DFT results

LaYNb2O8 (I-4) | r2SCAN (remark: doubtful) | reciprocal of the direction-averaged inverse hole effective mass 1.957 m_0
BeAg2GeS4 (I-4) | WC (remark: doubtful) | reciprocal of the direction-averaged inverse hole effective mass 0.545 m_0
monoclinic Pb$_{3}$CdTe$_{4}$ (C2/m) | PBEsol (remark: doubtful: the gap is so narrow that the bands may be inverted) | reciprocal of the direction-averaged inverse hole effective mass 0.139 m_0
Rb2Li2TeSe (Imma) | r2SCAN (remark: doubtful) | reciprocal of the direction-averaged inverse hole effective mass 0.918 m_0
RbCsI2Se6 (Pm) | TASK (remark: doubtful) | reciprocal of the direction-averaged inverse hole effective mass 1.312 m_0
Cu2ZnCl4 (P-42m) | MS-B86bl | reciprocal of the direction-averaged inverse hole effective mass 2.348 m_0
RbLi2InBr4Cl2 (P-1) | HLE16 (remark: doubtful) | reciprocal of the direction-averaged inverse hole effective mass 4.908 m_0
tetragonal K$_{2}$AlGaSe$_{4}$ (I-4) | MS-PBEl | reciprocal of the direction-averaged inverse hole effective mass 0.824 m_0 | mixing enthalpy with respect to I-42d KGaSe$_{2}$ and I-42d KAlSe$_{2}$ 1.158 meV per atom
tetragonal BaMgSnSe$_{4}$ (P4/nbm) | PBEsol | reciprocal of the direction-averaged inverse hole effective mass 0.661 m_0 | shear modulus (VRH average) 12.68 GPa | E$_{VRH}$ 32.34 GPa | C11 44.97 GPa | C12 12.51 GPa
monoclinic InAl$_{2}$S$_{3}$ (C2/m) | rVV10 | reciprocal of the direction-averaged inverse hole effective mass 1.294 m_0 | shear modulus (VRH average) 14.24 GPa | E$_{VRH}$ 36.58 GPa | Poisson's ratio (Voigt–Reuss–Hill average) 0.284
monoclinic SrZrPb$_{2}$O$_{7}$ (C2) | r2SCAN | reciprocal of the direction-averaged inverse hole effective mass 1.967 m_0
monoclinic Na$_{3}$AlAsP (C2/m) | r2SCAN (remark: doubtful) | reciprocal of the direction-averaged inverse hole effective mass 1.561 m_0
monoclinic PbMg$_{4}$Te$_{2}$Se$_{3}$ (Cm) | rev-vdW-DF2 (remark: doubtful) | reciprocal of the direction-averaged inverse hole effective mass 1.345 m_0
AgAl2O3Cl (Cm) | PBEsol (remark: doubtful) | reciprocal of the direction-averaged inverse hole effective mass 1.555 m_0
monoclinic Ca$_{6}$S$_{5}$ (C2/m) | optB88-vdW (remark: doubtful) | reciprocal of the direction-averaged inverse hole effective mass 2.015 m_0
monoclinic Bi$_{4}$Te$_{4}$I$_{3}$Cl (Cm) | r²SCAN+D4 | reciprocal of the direction-averaged inverse hole effective mass 0.821 m_0
Ca2HgO3 (R-3m) | r2SCAN | reciprocal of the direction-averaged inverse hole effective mass 1.166 m_0
monoclinic SrY$_{2}$F$_{8}$ (C2/m) | rev-vdW-DF2 | reciprocal of the direction-averaged inverse hole effective mass 4.015 m_0
Ba2SnPbO6 (R3) | r2SCAN (remark: doubtful) | reciprocal of the direction-averaged inverse hole effective mass 2.579 m_0
monoclinic AgZnGaS$_{3}$ (Cm) | rev-vdW-DF2 (remark: doubtful) | reciprocal of the direction-averaged inverse hole effective mass 1.101 m_0
orthorhombic Ba$_{2}$MgS$_{3}$ (Immm) | GLLB-SC (remark: doubtful) | reciprocal of the direction-averaged inverse hole effective mass 0.817 m_0
orthorhombic Ba$_{4}$N$_{2}$Se (Cmcm) | r2SCAN | reciprocal of the direction-averaged inverse hole effective mass 0.863 m_0
orthorhombic InAl$_{4}$As$_{3}$P$_{2}$ (Imm2) | LAK | reciprocal of the direction-averaged inverse hole effective mass 0.361 m_0
trigonal HgZn$_{5}$S$_{6}$ (P3m1) | TASK | reciprocal of the direction-averaged inverse hole effective mass 0.697 m_0
rhombohedral Ga$_{5}$Al$_{2}$PAs$_{6}$ (R3m) | LDA | reciprocal of the direction-averaged inverse hole effective mass 0.120 m_0
trigonal Zn6SSeTe4 (P3m1) | r2SCAN | reciprocal of the direction-averaged inverse hole effective mass 0.306 m_0
orthorhombic GeHfO$_{4}$ (Cmmm) | PBEsol | reciprocal of the direction-averaged inverse hole effective mass 1.677 m_0 | shear modulus (VRH average) 115.4 GPa | E$_{VRH}$ 297.1 GPa | Poisson's ratio (Voigt–Reuss–Hill average) 0.287 | longitudinal sound speed in the polycrystalline material 6.997 km/s
Cu2CdSiSSe3 (Cm) | optB86b-vdW | reciprocal of the direction-averaged inverse hole effective mass 0.281 m_0
monoclinic Cu2B2STeSe2 (C2) | r²SCAN+D3(BJ) | reciprocal of the direction-averaged inverse hole effective mass 0.288 m_0
monoclinic Rb$_{2}$SnCl$_{2}$Br$_{4}$ (C2/m) | mTASK (remark: doubtful) | reciprocal of the direction-averaged inverse hole effective mass 1.399 m_0
CdMg4S2Se3 (R3m) | PBEsol | reciprocal of the direction-averaged inverse hole effective mass 0.548 m_0 | shear modulus (VRH average) 16.06 GPa | E$_{VRH}$ 43.69 GPa | C11 79.06 GPa | C12 41.06 GPa
monoclinic Ca$_{4}$PBiBrCl (P2/m) | r²SCAN+D3(BJ)-ATM | reciprocal of the direction-averaged inverse hole effective mass 0.452 m_0 | maximum zone-centre vibrational frequency of the computational cell 263.6 cm^-1